Computed values

| Formula | System | Method | Remark | Result |
|---|---|---|---|---|
| substrate-free ZrO$_{2}$ film with a thickness of 6 cation layers, cut parallel to the (001) plane of the polar Pca21 crystal | polar along c, 1×2 lateral cell, O²⁻ excess on the positive face and equal deficit on the negative face, each 1 per 53 Å² | r²SCAN on r²SCAN+rVV10 geometries | not checked against measurements; it may have no barrier to the lower form; rough, as the bare film leaves this phase; only metastable | E(film with charges on its faces) − E(bare film), per charge pair 2.810 eV |
| freestanding Hf$_{0.5}$Zr$_{0.5}$O$_{2}$ membrane with (111) faces and 5 cation layers, derived from the centrosymmetric Pbcn polymorph | indices based on a 4.9 × 5.7 × 5.2 Å unit cell, layered Hf/Zr ordering, 1 adsorbed HF per face, 48 Å² surface cell | LDA on r²SCAN+rVV10 geometries | not checked against measurements; the bare film is only metastable; it may have no barrier to the lower form; only metastable | average adsorption energy E$_{ads}$ per HF molecule, referenced to the clean slab (negative if favourable) -2.663 eV |
| substrate-free HfO$_{2}$ film with a thickness of 6 cation layers, cut parallel to the (100) plane of the polar Pca21 crystal | polar axis along c, 1 NH$_{3}$ adsorbed on each surface per 25 Å² cell | HSE06 on r²SCAN+rVV10 geometries | not checked against measurements; the bare film is only metastable | average adsorption energy E$_{ads}$ per NH$_{3}$ molecule, referenced to the clean slab (negative if favourable) -1.021 eV |